{"compound": "the reaction MoO(OH)Cl2* + H* → MoOCl2* + H2O* on Si-terminated hexagonal MoSi2(10-11)", "method": "optB88-vdW//rev-vdW-DF2", "remark": "this method puts whole depositions too far uphill", "reaction energy (each species adsorbed separately) [eV]": 0.36}
{"compound": "reaction BN* → B* + N* on Si-terminated C54-TiSi2(111)", "method": "rev-vdW-DF2", "remark": "not checked against measurements; the surface itself rearranges", "reaction energy (each species adsorbed separately) [eV]": -0.10}
{"compound": "the reaction CH3C(CH)CH2* → CH3C(CH)CH* + H* on Si-terminated Mo3Si(110)", "method": "r²SCAN+rVV10//rev-vdW-DF2", "remark": "not checked against measurements", "reaction energy (each species adsorbed separately) [eV]": 0.06}
{"compound": "the reaction IrH(PF3)4* → IrH(PF3)3* + PF3* on Ir(111)", "method": "r²SCAN+rVV10//rev-vdW-DF2", "remark": "this method puts whole depositions too far uphill", "reaction energy (each species adsorbed separately) [eV]": -3.90}